Relaxed structures from a DFT study of amorphous Ru60Ta15N25; melt-quenched

They can include metastable forms, forms that only their symmetry keeps from distorting, and reference structures, such as a clean host or a free molecule. Many lattices were held, and may come from another functional. Learned potentials proposed many of the starting structures, and made any amorphous part.

A cell of the glass (35 N, 84 Ru and 21 Ta atoms), relaxed in PBEsol with its volume free:
140
Lattice="12.0921 0 0 0 12.0921 0 0 0 12.0921" pbc="T T T"
Ta 3.502 7.879 0.125
Ta 5.622 4.227 0.43
Ru 8.841 11.778 0.411
Ru 7.177 9.71 0.541
Ru 9.983 3.207 0.591
N 5.538 6.27 0.593
Ru 11.366 7.523 0.645
N 5.196 9.182 0.651
Ru 9.692 9.459 0.701
Ru 1.28 8.993 1.067
Ru 1.271 11.67 1.077
Ru 11.197 0.963 1.249
Ru 1.589 2.096 1.152
Ta 6.259 0.278 1.279
Ru 3.633 10.366 1.296
Ru 2.806 4.464 1.359
Ru 4.259 2.363 1.542
Ru 0.247 4.269 1.71
Ru 7.872 3.832 1.908
Ru 8.591 1.456 2.047
Ta 9.666 5.924 2.127
Ru 6.796 6.242 2.128
Ru 4.204 6.414 2.069
Ru 1.495 6.537 2.092
Ru 8.241 8.234 2.433
Ru 11.183 10.67 2.378
Ru 5.468 8.655 2.504
N 4.97 11.469 2.557
Ru 8.4 10.851 2.786
Ta 3.229 0.493 2.855
Ru 10.671 2.833 3.013
Ru 2.969 8.431 2.956
Ru 6.228 2.343 3.154
N 11.031 4.839 3.197
Ru 11.867 8.176 3.157
Ru 1.52 10.535 3.27
Ru 2.225 3.134 3.354
N 9.885 7.532 3.442
Ru 0.673 1.08 3.506
Ru 4.638 4.29 3.471
Ru 10.246 0.45 3.705
N 0.81 6.657 4.015
Ru 6.299 0.037 4.082
Ru 4.136 10.447 4.075
Ru 7.192 4.607 4.206
N 11.978 9.924 4.194
Ru 8.477 2.337 4.425
Ru 2.818 6.17 4.408
Ru 6.869 9.42 4.43
Ta 0.467 4.711 4.544
Ru 5.729 6.735 4.471
Ta 9.955 9.323 4.526
N 7.843 11.185 4.68
Ru 4.08 1.926 4.786
Ru 9.764 4.493 4.849
Ru 8.509 6.811 4.788
N 4.476 5.342 5.131
Ta 1.35 8.461 5.287
N 10.431 11.537 5.412
Ru 2.342 11.97 5.367
N 8.276 8.655 5.527
N 2.746 9.992 5.633
Ru 1.582 2.353 5.718
N 11.782 3.006 5.68
N 8.052 3.788 5.836
N 2.947 7.421 5.924
Ru 8.792 0.343 5.961
Ru 11.36 1.107 6.013
N 11.185 5.389 6.038
Ta 4.479 8.797 6.03
Ta 6.278 2.284 6.155
Ru 4.93 11.835 6.177
Ru 11.915 10.618 6.335
N 5.876 7.343 6.513
N 10.764 8.925 6.554
Ta 3.684 4.223 6.677
Ta 6.733 5.541 6.832
Ru 10.387 6.961 6.768
N 8.546 6.329 6.869
N 6.445 10.745 6.975
Ta 9.568 2.992 7.061
Ru 7.116 8.942 7.094
Ru 3.499 1.51 7.217
Ru 0.265 4.23 7.196
Ru 1.933 6.347 7.208
N 5.637 3.852 7.329
N 7.496 1.048 7.375
Ru 0.158 8.42 7.813
Ta 2.462 10.295 7.781
Ru 1.133 0.48 7.858
N 2.061 4.448 7.937
N 3.907 6.033 7.987
N 3.795 8.802 7.979
Ru 9.593 9.254 8.105
Ru 10.33 0.084 8.188
Ru 7.872 11.255 8.207
Ru 5.132 10.318 8.323
N 10.778 4.01 8.404
Ru 5.779 0.78 8.49
N 8.246 3.529 8.52
Ta 5.242 7.555 8.626
N 0.757 6.791 8.745
Ru 11.578 2.179 8.837
N 6.742 5.991 8.932
Ta 8.655 6.851 8.915
Ru 2.025 2.565 9.041
Ru 4.666 2.969 8.98
Ru 8.256 1.607 9.136
Ru 11.17 5.827 9.158
N 1.493 9.383 9.287
Ru 11.957 10.617 9.288
Ru 3.328 0.149 9.378
Ta 3.007 5.255 9.642
Ta 6.816 4.091 9.792
Ru 7.497 9.106 9.961
Ru 9.623 3.647 10.052
Ru 9.513 10.701 10.252
Ru 0.993 0.63 10.497
N 1.609 3.984 10.529
N 4.692 4.475 10.506
Ta 0.779 7.929 10.517
N 4.67 7.91 10.518
Ru 10.276 8.352 10.453
Ru 7.126 11.724 10.679
Ta 10.298 1.138 10.845
N 2.445 6.749 10.887
Ru 6.34 6.69 10.885
Ta 4.996 10.017 10.853
Ru 5.403 1.698 11.016
Ru 2.096 10.409 11.033
Ru 3.278 3.095 11.349
Ru 0.131 3.008 11.398
N 5.277 11.935 11.642
Ru 7.814 2.208 11.72
Ru 10.69 5.466 11.656
Ru 8.182 4.961 11.839
Ru 1.103 5.489 11.78
Ru 11.607 10.676 11.766
Ru 3.272 0.495 11.896
Ru 8.502 7.411 11.986

A cell of the glass (35 N, 84 Ru and 21 Ta atoms), relaxed in PBEsol with its volume free:
140
Lattice="12.124 0 0 0 12.124 0 0 0 12.124" pbc="T T T"
Ru 5.521 0.704 0.046
Ru 9.597 2.486 0.118
N 6.93 4.907 0.098
Ru 0.927 10.708 0.094
Ru 7.03 2.818 0.193
Ta 2.977 5.267 0.42
Ru 2.122 8.46 0.391
Ta 10.946 5.167 0.578
N 5.671 9.627 0.615
Ru 4.309 2.832 0.703
Ru 8.636 10.279 0.746
Ru 3.792 10.559 0.748
Ta 7.889 6.753 0.97
Ru 10.08 0.224 1.269
Ta 4.744 8.03 1.29
N 2.18 11.645 1.296
Ru 1.781 2.539 1.639
Ru 0.101 7.378 1.574
Ru 11.156 9.956 1.617
N 2.144 6.779 1.665
N 8.364 8.545 1.739
N 4.329 4.608 1.84
N 9.411 5.882 1.81
Ru 11.435 2.854 1.92
Ru 6.065 11.079 1.907
Ta 6.324 4.529 2.116
Ru 0.948 4.95 2.073
Ta 0.367 0.284 2.183
N 6.295 6.701 2.242
Ta 3.67 0.542 2.306
Ru 6.077 1.746 2.389
Ru 8.622 2.589 2.49
Ru 8.035 0.073 2.637
Ru 1.829 10.28 2.713
Ru 9.903 7.594 2.81
Ru 10.132 4.68 3.213
N 4.201 7.978 3.183
Ta 3.544 3.44 3.345
Ru 8.256 9.705 3.273
Ta 2.234 7.766 3.41
N 8.088 4.239 3.472
N 5.587 3.26 3.71
Ru 4.237 9.983 3.663
Ru 10.272 11.208 3.661
Ru 11.987 8.973 3.755
Ru 10.786 1.688 4.037
Ru 1.702 1.491 4.113
Ru 0.071 6.337 4.115
N 3.673 1.393 4.209
Ta 5.902 7.403 4.176
Ru 0.621 3.744 4.256
Ru 5.46 0.046 4.357
N 8.833 1.661 4.367
N 10.404 7.934 4.686
Ru 0.385 11.566 4.705
Ru 2.594 5.617 4.896
Ta 6.993 2.416 4.974
N 4.434 6.294 5.226
Ru 6.663 9.905 5.168
Ta 8.191 5.224 5.253
Ru 8.489 8.005 5.3
N 4.911 9.053 5.312
Ru 2.045 9.963 5.342
Ru 8.081 12.103 5.251
Ru 4.847 4.361 5.409
Ru 10.74 4.076 5.681
N 6.956 6.754 5.828
Ru 3.285 0.74 6.074
Ru 0.134 1.822 6.132
Ru 1.098 7.798 6.115
Ta 10.973 9.452 6.052
Ru 2.317 3.292 6.195
N 6.778 4.086 6.246
Ru 10.804 6.735 6.249
Ru 10.51 11.968 6.237
Ru 9.376 2.11 6.297
Ru 4.268 10.591 6.36
Ru 0.745 5.288 6.508
Ru 3.855 7.834 6.476
Ru 5.869 0.736 6.703
N 9.467 5.297 6.758
Ru 6.64 8.203 7.214
Ru 8.686 9.902 7.202
Ru 0.829 11.528 7.186
Ru 4.427 2.637 7.427
Ru 3.466 5.303 7.417
Ta 6.004 5.395 7.633
Ru 7.132 2.71 7.816
Ru 8.457 0.347 7.94
Ru 8.983 7.288 7.933
Ru 2.196 9.401 7.963
Ru 6.487 10.795 7.972
Ru 0.304 3.446 8.105
Ru 9.754 3.911 8.169
Ru 11.664 8.247 8.154
Ru 10.888 1.432 8.37
Ta 1.986 1.498 8.499
Ru 1.714 6.955 8.543
N 7.132 6.767 8.621
Ru 4.612 9.252 8.582
Ru 10.635 10.885 8.577
Ru 4.217 11.959 8.623
N 2.192 11.411 8.675
Ru 11.602 5.69 8.918
N 6.522 4.257 9.235
N 9.645 5.855 9.24
N 3.966 5.952 9.254
N 3.804 1.703 9.376
Ru 6.566 0.581 9.641
N 1.438 3.147 9.668
Ru 8.596 2.193 9.831
Ru 2.371 4.856 9.792
Ta 7.409 8.438 9.801
N 11.129 9.255 9.757
Ru 0.594 11.754 9.915
Ru 8.29 10.897 9.971
Ta 5.297 2.852 10.13
Ru 0.905 8.965 10.234
Ru 10.982 3.371 10.291
N 5.464 8.439 10.265
Ru 2.906 10.426 10.338
Ta 8.053 5.009 10.4
Ta 3.556 7.65 10.441
Ta 10.122 7.527 10.475
Ru 10.293 0.592 10.628
Ru 5.442 5.549 10.649
Ta 5.531 10.49 10.848
Ru 3.243 0.795 11.125
N 4.048 4.085 11.119
Ru 0.805 6.469 11.11
N 8.186 6.992 11.118
N 8.954 9.33 11.054
Ru 10.626 10.403 11.309
N 9.642 4.332 11.456
Ru 0.981 3.713 11.597
Ru 8.019 0.506 11.927
Ru 0.084 1.325 11.946
N 1.961 1.942 11.935
N 4.458 6.64 12.006
N 11.205 7.15 12.049

A cell of the glass (35 N, 84 Ru and 21 Ta atoms), relaxed in PBEsol with its volume free:
140
Lattice="12.1124 0 0 0 12.1124 0 0 0 12.1124" pbc="T T T"
N 8.517 1.584 0.018
Ru 9.904 2.923 0.37
Ru 11.646 4.942 0.398
Ru 2.49 7.31 0.36
Ru 8.559 11.795 0.518
Ta 6.238 7.54 0.628
Ru 5.852 0.387 0.888
Ru 2.456 1.779 0.881
Ta 11.173 10.373 0.866
Ru 7.196 2.522 1.044
Ru 4.731 2.999 0.958
Ru 2.27 4.531 1.051
N 7.172 5.792 1.249
Ru 3.23 11.446 1.183
Ru 8.85 8.442 1.261
N 11.913 8.632 1.75
Ru 0.03 2.585 1.788
Ru 1.636 9.45 1.806
Ru 6.845 10.21 1.793
Ru 0.831 0.01 1.884
Ru 4.234 6.32 1.954
Ru 4.306 9.008 2.009
Ru 10.247 0.882 2.242
Ru 10.954 6.972 2.197
Ru 10.076 4.426 2.382
Ru 6.174 4.567 2.486
Ru 8.473 6.232 2.589
N 1.694 3.563 2.758
Ru 9.232 10.601 2.788
Ru 7.597 0.374 2.885
Ru 0.231 4.863 3.12
Ta 1.817 7.065 3.139
Ru 5.152 11.552 3.121
Ru 3.088 0.917 3.221
Ru 8.284 2.872 3.206
Ru 5.667 2.059 3.312
Ru 6.56 8.021 3.262
Ta 3.722 3.992 3.424
N 2.814 8.841 3.401
Ru 11.552 9.598 3.499
N 3.403 5.99 3.753
Ru 9.086 8.32 3.879
Ru 11.955 0.312 4.136
Ru 10.732 2.612 4.111
Ta 2.111 10.72 4.129
Ru 7.22 10.298 4.439
Ru 10.341 6.204 4.529
Ru 4.586 9.36 4.513
N 4.64 0.777 4.559
Ta 1.258 2.699 4.63
Ru 5.116 6.296 4.635
Ru 9.443 0.347 4.667
N 1.781 0.691 4.757
Ru 6.526 4.058 4.872
Ru 7.77 6.353 4.948
N 0.62 9.743 5.103
N 3.168 3.131 5.196
N 1.537 7.263 5.185
Ru 9.013 4.126 5.285
Ru 9.843 10.135 5.442
Ru 7.652 1.905 5.494
Ru 0.608 5.479 5.493
N 3.416 10.547 5.668
N 4.418 7.861 5.799
Ta 11.918 8.027 5.925
Ta 4.891 2.341 6.02
Ta 5.244 11.396 6.091
Ta 6.375 8.321 6.181
Ru 11.114 1.312 6.404
N 6.339 6.252 6.364
Ru 0.094 11.083 6.427
Ru 9.269 7.661 6.531
Ta 2.938 6.813 6.579
N 7.006 10.277 6.583
N 9.199 1.286 6.675
Ru 2.586 4.24 6.727
N 6.386 0.959 6.825
Ru 1.497 1.118 6.794
Ru 5.092 4.796 6.942
Ru 10.606 5.375 6.894
Ru 0.076 3.421 6.988
Ru 2.572 11.09 7.364
Ta 8.045 11.884 7.351
Ta 7.812 5.224 7.501
Ru 9.436 3.095 7.631
Ru 10.639 9.729 7.784
Ru 6.695 2.712 8.037
N 11.831 8.145 7.957
N 4.462 10.821 7.996
N 6.233 8.178 8.236
Ru 0.686 5.806 8.302
N 8.497 7.134 8.361
Ru 8.059 9.169 8.396
N 3.305 7.54 8.457
Ru 5.12 0.539 8.63
Ru 4.117 2.972 8.586
N 9.585 4.954 8.709
Ru 1.545 8.397 8.751
Ru 0.053 1.485 8.976
Ru 1.65 3.547 8.962
Ru 3.399 5.619 8.985
Ru 0.692 10.853 9.027
N 9.049 0.007 9.083
Ru 2.602 1.079 9.069
Ta 10.482 7.006 9.087
N 10.423 2.326 9.217
Ta 5.597 9.725 9.269
Ru 5.713 4.885 9.423
N 9.784 8.932 9.451
N 6.712 1.333 9.57
Ta 6.953 7.047 9.826
Ru 3.188 10.759 9.754
Ta 11.059 4.135 9.94
N 0.659 7.019 9.892
Ru 7.274 11.524 9.976
Ru 8.171 4.265 10.078
Ta 8.744 1.735 10.154
Ta 10.07 10.749 10.222
N 11.758 12.077 10.186
Ru 3.634 7.994 10.335
Ru 5.812 2.685 10.627
Ru 1.562 5.43 10.799
N 5.597 8.334 10.877
Ru 3.231 3.231 10.977
N 10.714 6.13 11.005
Ru 1.533 0.144 11.216
Ru 4.056 0.674 11.188
N 11.775 9.519 11.214
Ru 1.719 9.628 11.35
N 5.69 11.702 11.251
Ru 0.773 2.931 11.414
Ru 7.528 9.446 11.421
N 8.091 7.498 11.547
Ru 4.113 5.561 11.556
Ru 4.863 10.023 11.806
Ru 11.258 0.794 11.94
Ru 6.434 4.721 11.928
Ta 12.051 7.606 11.855
N 9.308 10.017 12.036
Ta 9.069 5.74 12.1
